Simulation summary

With HSE06 ΔSCF on r2SCAN+rVV10 geometries, we obtain for a surface Al atom (bonded to 3 O, and to N of the adsorbate; 0.4 Å above the adsorbate-free surface's top heavy atom; one of 2 alike) beside the adsorbed product of the step Hf(NEtMe)4 → Hf(NEtMe)3* + NEtMe* on Al2O3(0001) (α phase, clean surface) (surface coverage 0.73 nm⁻²) (remark: its lab check passed, but had no case like this; its calibration, in a metal, may not carry over; the product may have lower forms) an Al 2p3/2 core-level binding energy (CLBE, from the surface's pre-adsorption vacuum level, aligned to one measured peak) of 78.06 eV.